DFT results

| formula | symmetry | system | functional | remark | result |
|---|---|---|---|---|---|
| Ga3P2As | P3m1 | Ge substituting for Ga (site 4 of 6), 1 in 18 | r2SCAN+D3(BJ) | - | energy of substitution 1.8 eV |
| ordered Sc2CS0.5Se0.5 | P-6m2, no. 187 | substitutional silicon on the carbon site, 1-in-8 replacement | DFT-r2SCAN | - | DOS near EF (about ±0.4 eV) 0.105 states/eV per atom |
| Pt3Au2Cu4 | C2/m | neutral Pt vacancy (next to 3 Au, 6 Cu and 3 Pt), 36-atom cell | r2SCAN+SOC | - | DOS near EF (about ±0.4 eV) 0.442 states/eV per atom |
| Ca2PtGe2 | C2/m, no. 12 | substitutional tin on the germanium site (4-fold site), 1-in-12 replacement | DFT-PBEsol | - | DOS near EF (about ±0.4 eV) 0.429 states/eV per atom |
| Pd2Ni3 | R-3m, no. 166 | - | MACE-MPA-0 (machine-learned potential) | - | GH 68.77 GPa; modulus of elasticity (Hill average) 183.3 GPa; elastic constant C11 300.1 GPa; elastic constant C12 138.3 GPa; elastic constant C13 116.3 GPa; elastic constant C33 305.7 GPa |
| CsCdZn3As3 | Pmm2, no. 25 | substitutional mercury on the zinc site (site 2 of 3), 1-in-12 replacement | PBE0 | - | computed largest eigenvalue gap in the neighborhood of the Fermi level 1.198 eV; computed energy separation between the highest filled and lowest empty states 1.198 eV |
| Pt6Pd5Ga | Immm | (001) surface, 17.5 Å film | DFT-PBEsol | - | E_vac − EF 5.4 eV |
| Ca2SnS3O | Pmc21, no. 26 | - | DFT (LDA) | doubtful: it includes the strain energy of another functional's geometry | ΔE_mix vs. Pbam Ca2SnO4 and Pbam Ca2SnS4 180.1 meV atom⁻¹ |
| Hf4Zr3C2N5 | P1, no. 1 | - | DFT-r2SCAN | - | DOS near EF (about ±0.4 eV) 0.264 states/eV per atom |
| VZrCN | R-3m, no. 166 | (11-20)-oriented surface, thickness t = 4.6 Å | DFT-HSE06 | - | computed E_gap 0.0 eV |
| V4Pt5Au | P4/mmm, no. 123 | (110)-oriented surface, thickness t = 3.8 Å | DFT-r2SCAN | - | E_vac − EF 4.9 eV |
| Ti2Mo4Si5 | C2/c, no. 15 | - | DFT-r2SCAN | - | cell parameter a 9.219 Å; b lattice parameter 16.34 Å; c 5.033 Å |
| Y2PdGa | P21/m | Zn substituting for Pd, 1 in 8 | DFT-HSE06 | - | energy of substitution 1.4 eV |
| CsCO3 | R-3c | - | B3LYP | doubtful: a missing or small moment may come from starting with too little spin, or none | computed largest eigenvalue gap in the neighborhood of the Fermi level 5.739 eV |
| Pt2Se3 | C2/m | neutral Se interstitial, 30-atom cell | r2SCAN+D3(BJ) | - | DOS near EF (about ±0.4 eV) 0.261 states/eV per atom |
| ordered Sc0.2In0.4Ga0.4N | Cm, no. 8 | neutral interstitial indium, 30-atom host supercell | AM05 | - | computed largest eigenvalue gap in the neighborhood of the Fermi level 0.485 eV; computed energy separation between the highest filled and lowest empty states 0.000 eV |